First-principles data

KScSe2 in P-3m1, (10-10) facet, 13.6 Å thick by N12-SX → theoretical E_gap 2.7 eV
Cd4Mg2S2Se3Te in Cm by DFT-PBEsol → theoretical E_gap 0.9 eV
TaWAu, (100) film, about 8 Å thick, with Ag for the outermost Au by DFT-PBEsol → theoretical E_gap 0.0 eV
Cu2Ge2Ni3 in R-3m by hybrid DFT (HSE06) → theoretical E_gap 0.0 eV
GeO4Ra2 in I4/mmm, (001) facet, 13.3 Å thick by hybrid DFT (HSE06) → theoretical E_gap 2.9 eV
AlAs2In2N in P3m1, (11-20) facet, 3.9 Å thick by DFT-PBEsol → theoretical E_gap 1.6 eV
ScSb5Se6Te3 in Cm, sheet, 2 layers by HSE06+D3 → theoretical E_gap 0.5 eV
Co8Mo in I4/mmm, (001) facet, 3.5 Å thick by HSE12s → theoretical E_gap 0.0 eV
AlPt4Zn3 in Fmmm by DFT-PBEsol → theoretical E_gap 0.0 eV
WCu4Al3 in P4/mmm, (110) surface, 9.7 Å film by AM05 → theoretical E_gap 0.0 eV
CdSb2Sn in I-42d, (110) facet, 9.2 Å thick by hybrid DFT (HSE06) → theoretical E_gap 0.7 eV
ordered AlP0.5Sb0.5 in I-42d, (110) facet, 8.2 Å thick by BEEF-vdW → theoretical E_gap 1.1 eV